[rev-vdW-DF2//r2SCAN+rVV10] bare InSb(110) surface, reaction H2S(g) → SH* + H* (dissociative adsorption; SH goes to the In atom and H to the Sb atom) at two bonded surface atoms (bare In and bare Sb), 1.80 nm² simulation cell (remark: r2SCAN+rVV10 missed its lab check on barriers): activation energy from the adsorbed state = 0.99 eV, E_TS − E(separated reactants) = 0.38 eV, backward reaction barrier = 0.59 eV
[HSE06-D3(BJ)//r2SCAN+rVV10] α-cristobalite SiO2(101) with 4.9 single silanols per nm², reaction O-H* + BCl3 + H2O → O-BCl2* + HCl + H2O (first ligand exchange), 1.63 nm² cell (remark: r2SCAN+rVV10 missed its lab check on barriers): ΔE‡ from an intermediate = 0.56 eV, barrier height measured from the separated reactants = -1.42 eV, E_a,rev from an intermediate = 0.48 eV, overall activation energy (maximum energy increase from any state to any later state, including desorption) = 1.30 eV
[HSE06-D3(BJ)//r2SCAN+rVV10] H-Ge(110) surface with each top Ge atom singly terminated, etch step (*Ge)(*GeH)GeF2 + H2O(g) → (*GeH)GeF2(OH) + *GeH (H2O breaking the Ge-Ge back bond; once the site has reacted with 1 HF), lateral cell size: 1.36 nm² (remark: r2SCAN+rVV10 missed its lab check on barriers; a higher saddle may lie on the way; the saddle covers only part of the step): activation energy from the adsorbed state = 1.06 eV, energy of the transition state with respect to the infinitely separated reactants = 0.81 eV, ΔE‡_rev = 0.99 eV, E_a,overall (largest value of later-state energy minus earlier-state energy) = 1.06 eV
[RPBE//r2SCAN+rVV10] hydroxylated rutile SnO2(110) at terminal and bridging OH coverages of 4.7 and 4.7 per nm², reaction O-ZnCl* + H2O → O-Zn(OH)* + HCl (co-reactant's ligand exchange; following O-H* + ZnCl2 → O-ZnCl* + HCl; the grafted Zn is bonded to one O and one OH of the surface), 1.29 nm² simulation cell (remark: r2SCAN+rVV10 missed its lab check on barriers; a lower path may exist; no saddle was found; other bonds change too; sensitive to the slab's thickness): activation energy from the adsorbed state = 1.51 eV
[r2SCAN+rVV10] hydroxylated monoclinic HfO2(-111) surface bearing 2.3 terminal OH and 2.3 bridging OH per nm², reaction O-H* + NbCl5 → O-NbCl4* + HCl (first ligand exchange), computational cell spanning 1.31 nm^2 (remark: this method missed its lab check on barriers; other bonds change too; the saddle covers only part of the step): activation energy from the adsorbed state = 0.86 eV, barrier height measured from the separated reactants = -2.17 eV, E_a,rev from an intermediate = 0.35 eV
[HSE06-D3(BJ)//r2SCAN+rVV10 with a ωB97M-V cluster correction] 2×1-reconstructed Ge(001), otherwise H-terminated, reaction AsH2C(CH3)3(g) → AsHC(CH3)3* + H* (dissociative adsorption; AsHC(CH3)3 goes to the Ge atom and H to the Sn atom) at the two atoms of one dimer (bare Ge and bare Sn), 2.56 nm² simulation cell (remark: r2SCAN+rVV10 missed its lab check on barriers): activation energy from the adsorbed state = 1.23 eV, E_TS − E(separated reactants) = -0.17 eV, backward reaction barrier = 1.62 eV
[RPBE//r2SCAN+rVV10] β-Si3N4(0001) with respective NH2 and NH surface densities of 6.0 and 6.0 nm⁻², reaction N-H* + SiMe2(OMe)2 → N-SiMe2(OMe)* + MeOH (first ligand exchange), computational cell spanning 1.50 nm^2 (remark: r2SCAN+rVV10 missed its lab check on barriers; a higher saddle may lie on the way): activation energy from the adsorbed state = 1.77 eV, barrier height measured from the separated reactants = 1.97 eV, backward activation energy from the adsorbed product complex = 1.16 eV, overall activation energy (maximum energy increase from any state to any later state, including desorption) = 1.97 eV
[RPBE//r2SCAN+rVV10] Ge-terminated Si(001)-(2×1), clean apart from the reaction site, with Ge as the top atomic layer, reaction SiHCl* → SiH* + Cl* (decomposition of an adsorbed fragment; the group's Cl moves to a surface Ge atom that is three or more bonds from its site) bridging neighbouring atoms of two dimers in one row (Ge and Ge), 2.36 nm² simulation cell (remark: r2SCAN+rVV10 missed its lab check on barriers; the reference surface relaxed to a lower form): forward reaction barrier, E_a,fwd = 1.00 eV
[r2SCAN+rVV10] bare hexagonal La2O3(0001), etch step HCl(g) → Cl (on 2 La) + H (on 1 O), with the surface's La-O formed (HCl splitting its H-Cl bond, starting over La and O), 1.20 nm² cell (remark: not checked against measurements; no saddle was found): energy barrier measured from the path's initial state = 0.00 eV
[RPBE//r2SCAN+rVV10] clean (110) surface of AlAs, reaction H2Se(g) → SeH* + H* (dissociative adsorption; SeH goes to the Al atom and H to the As atom) at two bonded surface atoms (bare Al and bare As), computational cell spanning 1.36 nm^2 (remark: r2SCAN+rVV10 missed its lab check on barriers): activation energy from the adsorbed state = 0.67 eV, barrier height measured from the separated reactants = 0.20 eV, ΔE‡_rev = 0.98 eV
[rev-vdW-DF2//r2SCAN+rVV10] α-AlF3(01-12) with one added AlF3 unit, ligand transfer F* + AlCl(CH3)2 → CH3* + AlFCl(CH3), which hands CH3 to the added Al atom (originally bonded to 5 F; already with 1 CH3 in place of as many F), 1.92 nm² cell (remark: r2SCAN+rVV10 missed its lab check on barriers; a higher saddle may lie on the way; a lower path may exist; the barrier may be largely the molecule's release from another site; the saddle covers only part of the step): activation energy from the adsorbed state = 1.55 eV, E_TS − E_separated reactants = -0.39 eV, backward barrier from the adsorbed product state = 1.95 eV, overall energy barrier, desorption included (largest energy rise from any state to any later state) = 2.62 eV
[HSE06-D3(BJ)//r2SCAN+rVV10 with a ωB97M-V cluster correction] 2×1-reconstructed Si(001) with all other surface sites terminated by Cl, reaction GeH3SiH3(g) → GeH3* + SiH3* (dissociative adsorption) at the two atoms of one dimer (bare Si and bare Si), computational cell spanning 2.36 nm^2 (remark: r2SCAN+rVV10 missed its lab check on barriers; a lower path may exist): activation energy from the adsorbed state = 1.02 eV, barrier height measured from the separated reactants = 0.18 eV, ΔE‡_rev = 2.93 eV